Calculated properties

At the r²SCAN level, NaTiSe2 in R-3m shows a B0 of 52 GPa.

At the PBEsol+DMFT at 510 K with U = 5.8 eV, J = 0.64 eV and a fixed double counting, paramagnetic level, TaMn2B4 in Immm (u: 5.8, j: 0.64, double counting: fixed, bands: pbesol, kelvin: 510) shows an Eg (DMFT, paramagnetic) of 0.0 eV, a DFT+DMFT mass enhancement factor of 3.37, a DMFT Sommerfeld coefficient per mole of formula units of 83.3 mJ/(mol K²), a largest long-lived local moment along one axis in paramagnetic DMFT of 1.31 Bohr magnetons and a largest DMFT instantaneous local moment m_inst along the spin quantisation axis of 2.23 Bohr magnetons.

At the r²SCAN level, the (10-14) facet of V3MoO6 in R3 shows a specific surface energy of 1.7 J m-2.

At the r²SCAN level, the (107) facet of Co4Ni3 in I4/mmm shows a specific surface energy of 2.3 J m-2.